chalcopyrite CaGeN2: theory against experiment

### Lattice constant a
| source | value | notes |
|---|---|---|
| DFT (PBEsol) | 5.416 Å | calculated |
| expt. | 5.426 Å | chalcopyrite |

### Lattice constant c
| source | value | notes |
|---|---|---|
| DFT (PBEsol) | 7.097 Å | calculated |
| expt. | 7.154 Å | chalcopyrite |